DFT results

Cu1 Ga1 Hf1 Pd1 (F-43m, no. 216) by PBEsol (remark: without LO-TO splitting) => highest optical phonon frequency at Γ 165 cm⁻¹
ordered GaP0.625Sb0.375 (R3, no. 146), neutral point defect Sb(Ga) (next to 4 P), 32-atom cell, from the pure elements by optPBE-vdW (remark: doubtful: it includes the strain energy of another functional's geometry) => E_f 0.94 eV
In1 N1 Sc1 Zr2 (P4/mmm, no. 123), neutral point defect v(In), 30-atom cell by HSE06 => density of states N(E) averaged over approximately EF ± 0.4 eV 0.472 states/eV per atom
tavorite-type LiCoSO4F, point defect Mn(Co) (site 1 of 2), 1 in 4 by r2SCAN => unit cell dimension a 5.181 angstrom, unit-cell parameter b 5.427 angstrom, c-axis lattice parameter 7.274 angstrom, ⟨dNN⟩ (dopant site, 6-fold coordination) 2.134 angstrom, relative change in mean atomic volume 1.905 %